crystal  symmetry  case  method  remark  result
monoclinic HfO2  P21/c  W on Hf's site next to interstitial H, charge -1, spin 1, about C1 symmetry, nucleus: W with 1 H at 1.64 Å and 7 O at 2.01 to 2.67 Å, part of the defect and with the most spin  DD-PBE0 on HSE06 geometries  transition-metal guests' couplings missed their lab check; much of the isotropic part may be the PAW potential's error; the PAW potential made test molecules' isotropic parts too large; the orbital term is left out, and may be large; the isotropic part lacks core polarization  isotropic hyperfine parameter a for ¹⁸³W -181 MHz
Nb(110) whose terrace holds 3.3 F atoms per nm²  -  etch step *NbF + *F → NbF2(g) (the Nb is an adatom, and takes F from the terrace), A = 1.23 nm² per surface cell  r2SCAN+rVV10  -  zero-point-energy contribution to the activation barrier -0.02 eV